First-principles data

Q: What does r2SCAN give for Zr12AgAl3 (space group P4/mmm, #123)?
A: The bulk modulus is 102 GPa.

Task: estimate the r2SCAN+U+rVV10 result for Ca2NiO3Br (space group P4/nmm, #129).
Answer: bulk modulus 56 GPa